{"formula": "alpha-Al2O3", "sg": "R-3c", "case": "zinc-on-aluminum substitution adjacent to a hafnium-on-aluminum substitution, charge -1, spin 1/2, about C1 symmetry, nucleus: Zn with 6 O at 1.91 to 2.25 Å, part of the defect, 2.82 Å from the atom with the most spin", "xc": "HSE06", "zinc-67 nuclear quadrupole coupling constant (NQCC) [MHz]": 17.8, "EFG asymmetry (V_xx − V_yy)/V_zz": 0.51, "atomic spin population (Voronoi partitioning) [electrons]": 0.008, "PAW-sphere s spin population of the atom [electrons]": 0.001, "local p-channel spin population (PAW-sphere projection) [electrons]": 0.001, "integrated d spin density inside the atomic PAW sphere [electrons]": 0.001}
{"formula": "cubic C", "sg": "Fd-3m", "case": "carbon interstitial adjacent to a substitutional sulfur dopant, charge +1, spin 1/2, about C1 symmetry, nucleus: C with 4 C at 1.51 to 1.56 Å, 2.26 Å from the atom with the most spin", "xc": "HSE06", "¹³C isotropic hyperfine parameter a_iso [MHz]": 38.6, "anisotropic ¹³C HFC A_aniso (A∥ = A_iso + 2A_aniso) [MHz]": 3.67, "atomic spin population (Voronoi partitioning) [electrons]": 0.032, "PAW-sphere s spin population of the atom [electrons]": 0.005, "local p-channel spin population (PAW-sphere projection) [electrons]": 0.016}